Simulation summary

Ba1 H10 Rh2 Sr3 [Pmm2]; RPA@r²SCAN; energy of mixing from Sr2RhH5 and Ba2RhH5 in the I4mm structure: 10.25 meV/atom